{"compound": "H scission step AlH2(N(CH3)2)* → AlH(N(CH3)2)* + H* on the Al termination of RuAl(100)", "method": "r2SCAN+rVV10//rev-vdW-DF2", "remark": "this method puts whole depositions too far uphill", "energy of reaction with all species adsorbed separately [eV]": 0.80}
{"compound": "reaction CH* → C* + H* on N-terminated ε-TaN(10-11)", "method": "RPBE//rev-vdW-DF2", "remark": "not checked against measurements", "energy of reaction with all species adsorbed separately [eV]": 0.64}
{"compound": "dissociation of adsorbed CH3CH2CH2 into CH3CHCH2* and H* on Al-terminated Al3Ti(110)", "method": "optB88-vdW//rev-vdW-DF2", "remark": "not checked against measurements", "energy of reaction with all species adsorbed separately [eV]": 0.55}
{"compound": "loss of one H atom from adsorbed CH2CH(O)CHCH to the Ir(111) surface, leaving CH2CH(O)CHC* and H*", "method": "optB88-vdW//rev-vdW-DF2", "remark": "not checked against measurements", "energy of reaction with all species adsorbed separately [eV]": -0.36}
{"compound": "otherwise bare Si(001)-2×1 with a single-atomic-layer Ge termination", "system": "reaction SiHCl* → SiCl* + H* (decomposition of an adsorbed fragment; the group's H moves to a surface Ge atom that is bonded to its site) bridging neighbouring atoms of two dimers in one row (Ge and Ge), cell cross-section 2.36 nm² parallel to the surface", "method": "rev-vdW-DF2//r2SCAN+rVV10", "remark": "not checked against measurements; the initial surface has a lower form", "best-site reaction energy to the product, among the sites sampled [eV]": -0.49}
{"compound": "dissociation of adsorbed C2H4 into adsorbed CH2CH and an adsorbed H atom on Si-terminated IrSi(011) (axes b < a < c)", "method": "optB88-vdW//rev-vdW-DF2", "remark": "not checked against measurements", "energy of reaction with all species adsorbed separately [eV]": 0.28}
{"compound": "loss of one Cl atom from adsorbed CH3Cl to the surface, forming CH3* and Cl*, on Si-terminated WSi2(112) in the tetragonal phase", "method": "optB88-vdW//rev-vdW-DF2", "remark": "not checked against measurements", "energy of reaction with all species adsorbed separately [eV]": -2.49}
{"compound": "dissociation of adsorbed MoO(NH3)Cl3 into adsorbed MoO(NH2)Cl3 and H on Mo/N-terminated β-Mo2N(001)", "method": "rev-vdW-DF2", "remark": "this method puts whole depositions too far uphill", "energy of reaction with all species adsorbed separately [eV]": -0.16}
{"compound": "CH2NC* dissociation to CH2* + CN* on NiSi2(111)-Si", "method": "rev-vdW-DF2", "remark": "not checked against measurements", "energy of reaction with all species adsorbed separately [eV]": 0.02}
{"compound": "methyl-functionalized amorphous SiO2 (model of SiOCH) with 2.8 Si-CH3/nm² and 1.4 OH/nm²", "system": "reaction [C2H3O2]* + Ru(EtCp)2 → EtCp* + [C2H3O2]Ru(EtCp) (Ru(EtCp)2 = bis(ethylcyclopentadienyl)ruthenium) at a full inhibitor layer of acetic acid (bound by AcOH + OH* → C2H3O2* + H2O; 0.7 per nm²), cell footprint 1.45 nm²", "method": "optB88-vdW//r2SCAN+rVV10", "remark": "not checked against measurements; one patch of a glass that a learned potential made; the slab may have a lower form", "net reaction energy with reactants and products at infinite separation [eV]": 2.47}
{"compound": "the reaction CH3CH2CH3* → CH3CH2CH2* + H* on Si-terminated tetragonal MoSi2(112)", "method": "rev-vdW-DF2", "remark": "not checked against measurements", "energy of reaction with all species adsorbed separately [eV]": -0.75}
{"compound": "the reaction C2H4* → 2 CH2* on N/Ti-terminated TiN(100)", "method": "r2SCAN+rVV10//rev-vdW-DF2", "remark": "not checked against measurements", "energy of reaction with all species adsorbed separately [eV]": 1.89}
{"compound": "loss of one H atom from adsorbed C2H2 to the W(110) surface, leaving CHC* and H*", "method": "r2SCAN+rVV10//rev-vdW-DF2", "remark": "not checked against measurements", "energy of reaction with all species adsorbed separately [eV]": -0.11}
{"compound": "β-phase Si3N4 (0001) surface functionalized with OH at 6.0 groups/nm² and NH at 6.0 groups/nm²", "system": "etch step (*N)2SiF2 + H2O(g) → (*N)SiF2(OH) + *NH (H2O breaking the Si-N back bond; once the site has reacted with 1 HF; the site also has a dative bond to *NH2), computational cell spanning 1.50 nm² in the surface plane", "method": "rev-vdW-DF2//r2SCAN+rVV10", "remark": "not checked against measurements; other bonds change too; the surface is metastable, as it has a lower form", "reaction energy E_rxn of product formation at the best site located, referenced to infinitely separated reactants [eV]": -1.34}
{"compound": "Si(100)-(2×1) with H-Si-Si-H surface dimers (one H per dimer atom)", "system": "reaction Si-H* + SiH2I2 → Si-SiH2I* + HI, cell footprint 1.18 nm²", "method": "HSE06-D3(BJ)//r2SCAN+rVV10", "remark": "not checked against measurements; other bonds change too", "energy of the adsorbed products relative to the separated reactants [eV]": -0.12, "net reaction energy with reactants and products at infinite separation [eV]": 0.19, "byproduct desorption energy, E_des [eV]": 0.31}
{"compound": "Mo–ring bond cleavage on Si-terminated Mo3Si(110) (Mo(cyclo[CCHCHCHCH])* → Mo* + cyclo[CCHCHCHCH]*)", "method": "rev-vdW-DF2", "remark": "this method puts whole depositions too far uphill", "energy of reaction with all species adsorbed separately [eV]": 1.59}